Calculations on ThGe [P63/mmc] with r²SCAN yield a mean E_vac for a set of vacancies of 2.26 eV.
Calculations on the (01-11) surface of Cu19As2 [P-3] with r²SCAN yield a γ_surf of 1.39 J/m².
With r²SCAN, we obtain for Ti8Ge3N6 [P-6m2] a net magnetization of 0.00 Bohr magnetons per atom.
Calculations on the (110) surface of ScAu2In [Fm-3m] (slab: large) with learned potential, on a structure that it relaxed and DFT didn't yield a MLIP adsorption energy of H (MLIP-relaxed structure, no DFT relaxation) of -0.10 eV, a MLIP adsorption energy of S (MLIP-relaxed structure, no DFT relaxation) of -2.24 eV and an E_ads(H) − E_ads(S) from an MLIP (MLIP-relaxed structure, no DFT relaxation) of 2.14 eV.
Calculations on Ag7V8O24 [C2] with r²SCAN (remark: the magnetic order is undecided) yield a net magnetization of 0.03 Bohr magnetons per atom.
With r²SCAN, we obtain for ordered Rb2Ba0.5Sr0.5ThO4 [C2/m] a formation energy per atom of -2.77 eV/atom.
Calculations on a (010)-oriented surface of Cs2PdSb2 [Cmcm] with HSE06, as a correction to r²SCAN+rVV10 yield a HSE06-calculated ionization energy (IE) of 2.64 eV and an E_vac − E_C (HSE06) of 1.39 eV.
Calculations on a (10-10)-oriented surface of ordered Hf0.5Zr0.5N [P63/mmc] with r²SCAN yield an E_vac − E_F of 3.12 eV.
Calculations on KNaBaO2 [P21/m] with r²SCAN+rVV10 yield a modulus of elasticity in shear of 22 GPa and a Young's modulus (Y) of 57 GPa.
With LDA, we obtain for a (201)-oriented surface of La2TbAu2As4 [C2/m] an E_vac − E_F of 4.24 eV.
Calculations on NbCu3Po4 [P-43m] with r²SCAN (remark: with spin-orbit coupling) yield a decomposition energy ΔE_d (compound minus competing phases) of 58 meV/atom.
With r²SCAN, we obtain for monoclinic GaAlO3 [C2/m] a formation energy per atom of -2.67 eV/atom.